bare Cu(111) surface, ordered monolayer of the thiol C12H23F3S (R-SH → RS* + ½ H2, R = 12,12,12-trifluorododecyl), 1-molecule cell, 3.64 molecules/nm² / BEEF-vdW on rev-vdW-DF2 geometries (remark: not checked against measurements) / bare-substrate work function: 4.99 eV